Calculated properties

With r2SCAN, we obtain for Ca3TaO6 in R-3 a mean atoms-in-molecules (AIM) charge on Ca of 1.59 e, a mean atoms-in-molecules (AIM) charge on Ta of 3.00 e and a mean atoms-in-molecules (AIM) charge on O of -1.30 e. Calculations on hexagonal BaLa2Si6 in P6/mmm with r2SCAN yield a ΔEf of -0.55 eV/atom. With r2SCAN, we obtain for ZnAlCr4S8 in F-43m a zinc 3d density of states at the Fermi energy per eV per zinc atom of 0.005, an aluminum 3p density of states at the Fermi energy per eV per aluminum atom of 0.18, a chromium 3d density of states at the Fermi energy per eV per chromium atom of 0.64 and a sulfur 3p density of states at the Fermi energy per eV per sulfur atom of 0.12. With r2SCAN+rVV10, we obtain for tetragonal Pb2MgCl6 in P42/mnm an electron occupation of the 6s subshell per lead atom of 2.0, a DOS-weighted average of E − E_VBM over occupied Pb 6s states of -5.91 eV, an electron occupation of the 6p subshell per lead atom of 1.2, an electron occupation of the 3p subshell per chlorine atom of 5.6 and a DOS-weighted average of E − E_VBM over occupied Cl 3p states of -1.94 eV. With r2SCAN, we obtain for orthorhombic Ru2RhPt in Pmma an interband contribution to ε2 at 0.5 eV of 173, an interband contribution to ε2 at 0.75 eV of 108, an interband contribution to ε2 at 1 eV of 93, an interband contribution to ε2 at 1.25 eV of 70, an interband contribution to ε2 at 1.5 eV of 52 and an interband contribution to ε2 at 2 eV of 34. Calculations on hexagonal CaYCuAs2 in P63mc with r2SCAN yield a density of states at the Fermi energy of 0.020 per eV per atom. With r2SCAN+U, we obtain for K2NiF4-type K2FeF4 a me* in the ab plane of 0.54 m0 and a conduction-band effective mass along c of 0.62 m0. Calculations on tetragonal Sc5Si3 in I4/mcm with r2SCAN yield an average Bader volume of Sc of 13.1 Å³ and an average Bader volume of Si of 29.8 Å³. With r2SCAN, we obtain for tetragonal Zr3Ni12Ga in P4/mmm an electron occupation of the 4p subshell per gallium atom of 2.6 and a normalized first moment of the occupied Ga 4p projected density of states about EF of -4.26 eV. Calculations on monoclinic Ca3Ni2Sn4 in C2/m with r2SCAN yield an ωp of 3.26 eV, a Fermi-surface rms average of vF of 4.44 ×10⁵ m/s, a ρλ of 22.8 ×10⁻¹⁶ Ω m², a lowest plasma frequency ωp of 1.94 eV, a Drude plasma energy (maximum over directions) of 3.95 eV and a ρ × λ (best axis) of 14.6 ×10⁻¹⁶ Ω m². With r2SCAN+rVV10, we obtain for tetragonal BaGe2Te4 in I4/m an ωp of 2.72 eV, a Fermi-surface rms average of vF of 6.01 ×10⁵ m/s, a ρλ of 42.2 ×10⁻¹⁶ Ω m², a lowest plasma frequency ωp of 2.20 eV, a Drude plasma energy (maximum over directions) of 3.55 eV and a ρ × λ (best axis) of 25.4 ×10⁻¹⁶ Ω m². With r2SCAN, we obtain for CaCuGe in Pnma a minimum copper–germanium bond distance d_min of 2.48 Å, a minimum calcium–copper bond distance d_min of 2.95 Å and a minimum calcium–germanium bond distance d_min of 2.99 Å. With r2SCAN+rVV10 shifted to the HSE06 gap, we obtain for Rb2Re3Se6 in C2/c a RI (long-wavelength limit) of 2.88, an optical dielectric constant of 8.31, a real part of the complex refractive index at 589 nm of 3.31, a Δn(λ → ∞) of 0.079, a Δn at 589 nm of 0.114 and an optical absorption edge at 1 μm⁻¹ (direct transitions only) of 2.12 eV. Calculations on monoclinic LaTa2O5N in P21 with r2SCAN shifted to the HSE06 gap yield a refractive index at 589 nm for light polarized along b of 2.27, a 589 nm refractive index along an indicatrix axis inclined at 3° to a of 2.31 and a refractive index (589 nm, nearly ⊥ ab plane) of 2.49. Calculations on orthorhombic W3Ni2Ir2 in Cmmm with r2SCAN yield an elastic modulus c11 of 541 GPa, an elastic modulus c12 of 240 GPa, an elastic modulus c13 of 208 GPa, an elastic modulus c22 of 563 GPa, an elastic modulus c23 of 141 GPa and an elastic modulus c33 of 646 GPa. With r2SCAN, we obtain for triclinic Ti2Ta in P-1 a saturation magnetization of 0.013 T and a spin polarization of the density of states at the Fermi level of 7 %. With r2SCAN+rVV10, we obtain for Tl3Pb2SbS6 in C2/m a VB1–VB2 splitting of 0.20 eV. With r2SCAN, we obtain for hexagonal Ti2PdP2 in P63/mmc an interband contribution to ε2 at 0.5 eV of 57, an interband contribution to ε2 at 0.75 eV of 48, an interband contribution to ε2 at 1 eV of 36, an interband contribution to ε2 at 1.25 eV of 29, an interband contribution to ε2 at 1.5 eV of 25 and an interband contribution to ε2 at 2 eV of 17. With r2SCAN with spin–orbit coupling, we obtain for rhombohedral CsAg2SbCl6 in R3 a r2SCAN-calculated gap including spin-orbit effects of 2.80 eV. Calculations on monoclinic NbP4O12 in C2/c with r2SCAN yield a bulk modulus K of 32 GPa. With r2SCAN, we obtain for monoclinic ScNb5C6 in C2/m an electron occupation of the 3d subshell per scandium atom of 1.9, an electron occupation of the 4d subshell per niobium atom of 3.8, an electron occupation of the 2p subshell per carbon atom of 3.3 and a normalized first moment of the occupied C 2p projected density of states about EF of -4.08 eV. With r2SCAN+U, we obtain for orthorhombic AgCuIrO4 in Imma an average volume per atom of 12.3 Å³/atom. With r2SCAN, we obtain for Ca2Ga3Al5 in Ibam an average volume per atom of 20.2 Å³/atom. Calculations on YMn6Sn4Ge2 in P6/mmm with r2SCAN yield a ΔEf of -0.25 eV/atom.